transition state of the gas-phase ligand exchange TaH3Cp2 + Al(CH3)3 → TaH2(CH3)Cp2 + AlH(CH3)2, on the singlet surface by ωB97X-D3(BJ) => r(Al–H) for the bond being formed 1.63 Å, Mayer bond order of the developing aluminum–hydrogen bond 0.56